Computed values

- SrCuBiSe3 (space group P2_1/m, no. 11): DFT (r2SCAN) electron effective mass m* 0.29 m0
- Cs2PbZn2S4 (space group C2/m, no. 12): HSE03+SOC electron effective mass m* 0.54 m0
- CsHSe (space group R3m, no. 160): HLE17 electron effective mass m* 0.48 m0
- Hg2SiGeO6 (space group R-3): PBEsol+D3 electron effective mass m* 0.16 m0
- BaHAt (space group P4/nmm): DFT (r2SCAN) electron effective mass m* 0.50 m0
- Fr3KBr2Cl2 (space group Cmmm, no. 65): MS0 electron effective mass m* 0.39 m0
- BaMgS2 (space group Pmmn, no. 59): DFT-PBEsol electron effective mass m* 0.49 m0
- InGa4PAs4 (space group Imm2, no. 44): PBEsol+D3 electron effective mass m* 0.03 m0
- Cu2SiO3 (space group Cmc2_1, no. 36): DFT (LDA) electron effective mass m* 0.77 m0
- CaOBr (space group C2/m, no. 12), sheet, 3-layer stack: DFT (r2SCAN) (remark: doubtful) electron effective mass m* 0.90 m0
- Na2HgSnSe4 (space group I-4, no. 82): hybrid DFT (HSE06) electron effective mass m* 0.24 m0
- Li2TlCl3 (space group Immm): vdW-DF-C09 electron effective mass m* 0.55 m0
- Cs2KRhCl6 (space group Fm-3m): DFT (LDA) electron effective mass m* 0.83 m0
- MgAl2GeN4 (space group I-42m): DFT (LDA) (remark: doubtful) electron effective mass m* 0.33 m0
- Li4Hf3TiRh4Pb4 (space group P-43m): DFT-PBEsol electron effective mass m* 3.39 m0
- Zn4Hf3SnO12 (space group P-1, no. 2): DFT (r2SCAN) electron effective mass m* 0.33 m0
- LiFeCl4 (space group I-4): DFT (r2SCAN) electron effective mass m* 6.41 m0
- Pb2CdSSe2 (space group Imm2, no. 44): r2SCAN+SOC (remark: doubtful) electron effective mass m* 0.24 m0
- KHgS (space group C2/m, no. 12): optB88-vdW electron effective mass m* 0.33 m0
- Si5CGe4 (space group I-4, no. 82): DFT (r2SCAN) electron effective mass m* 0.27 m0
- MgNb2S4 (space group Pnnm, no. 58): DFT (r2SCAN) (remark: doubtful) electron effective mass m* 0.59 m0
- Cu2HfSe3 (space group P2_1/m, no. 11), sheet, layer count 1: vdW-DF-C09 electron effective mass m* 0.28 m0
- KNaPH (space group P3m1, no. 156): hybrid DFT (HSE06) electron effective mass m* 0.29 m0
- SbAt3 (space group R-3), sheet, 1 layer: r2SCAN+D3(BJ) electron effective mass m* 0.27 m0
- YTeBr (space group Pmmn): r2SCAN+D3(BJ) electron effective mass m* 1.08 m0
- Mg2Zn3SSe4 (space group Imm2): GAM electron effective mass m* 0.17 m0
- K3NaH4S4 (space group P1, no. 1): DFT-PBEsol electron effective mass m* 0.48 m0
- K3H2F (space group Immm, no. 71): DFT-PBEsol electron effective mass m* 0.68 m0
- Zr3S5Te (space group R3, no. 146): HSE06+D3 electron effective mass m* 0.62 m0
- La2PbSnO6 (space group R3, no. 146): OFR2 electron effective mass m* 1.57 m0
- CaMgW2O8 (space group I-4, no. 82): hybrid DFT (HSE06) (remark: doubtful) electron effective mass m* 2.14 m0
- RbKCd2As2 (space group P-3m1, no. 164): HISS electron effective mass m* 0.06 m0